DFT results

trigonal ordered GaTe0.25Se0.5S0.25 in P3m1, neutral Ga monovacancy (site 4 of 4), 32-atom simulation cell, with respect to the elemental phases | PBE+D3(BJ) | E_form 2.5 eV
cubic Ge3As4 in P-43m, neutral antisite Ge on the As sublattice, Ge-rich limit, 28-atom supercell | PBE | E_form 0.7 eV